Computed values

- H/Si(100)-(2×1) at one H per dimer atom, reaction Si-H* + B2H6 → Si-B2H5* + H2, surface cell area 1.18 nm²: optB88-vdW//r2SCAN+rVV10 (remark: r2SCAN+rVV10 missed its lab check on barriers; a lower path may exist; other bonds change too) transition-state energy relative to the adsorbed state 1.54 eV, saddle-point energy relative to the isolated reactants 1.26 eV
- amorphous Al2O3 with 7.2×10¹⁴ OH/cm², reaction C3H9Si* + H2O → C3H10OSi + H* at a full inhibitor layer of (dimethylamino)trimethylsilane (bound by SiMe3(NMe2) + H* → SiC3H9* + C2H7N; 2.7 per nm²), surface cell area 1.11 nm²: rev-vdW-DF2//r2SCAN+rVV10 (remark: r2SCAN+rVV10 missed its lab check on layers' densities and losses; a higher saddle may lie on the way; a lower path may exist; one patch of a glass that a learned potential made; the slab has a lower form) transition-state energy relative to the adsorbed state 1.67 eV, saddle-point energy relative to the isolated reactants 0.93 eV
- SiO2(101) surface (α-cristobalite) bearing 4.9 OH/nm² as single silanols, reaction O-Hf(NEtMe)3* + N2H4 → O-Hf(NEtMe)2(NHNH2)* + HNEtMe (co-reactant's ligand exchange; following O-H* + Hf(NEtMe)4 → O-Hf(NEtMe)3* + HNEtMe; the grafted Hf is bonded to one O and one OH of the surface), 1.63 nm² supercell: RPBE//r2SCAN+rVV10 (remark: r2SCAN+rVV10 missed its lab check on barriers; a barrierless path may exist; a higher saddle may lie on the way; a lower path may exist) forward reaction barrier from the adsorbed state 1.28 eV, energy of the transition state above the separated reactants 1.02 eV
- otherwise H-terminated Si0.5Ge0.5(001)-(2×1), coherently strained to Si (−2.0% strain), reaction Ge2H6(g) → GeH3* + GeH3* (dissociative adsorption) at the two atoms of one dimer (bare Ge and bare Ge), 2.36 nm² supercell: r2SCAN+rVV10 (remark: this method missed its lab check on barriers; one random arrangement of the alloy) forward reaction barrier from the adsorbed state 0.94 eV, energy of the transition state above the separated reactants 0.44 eV, overall energy barrier (largest rise from any state to a later one) 0.94 eV